Calculated properties

Within r²SCAN+rVV10, a KNbO₃(001) thin-film capacitor (polar tetragonal P4mm phase) with TiC(001) electrodes at zero bias (short circuit) (16 cation planes thick, ending in NbO2 below and KO above, rock-salt TiC strained to fit the film, abrupt single-domain model) (remark: not checked against measurements; the electrode is strained by up to 8.1%; carriers spilled into the film in r2SCAN+rVV10, so barriers and fields reflect a pinned band edge, not the interface) is found to have a voltage on the top electrode that makes both polarities equally stable (to first order) of -0.03 V.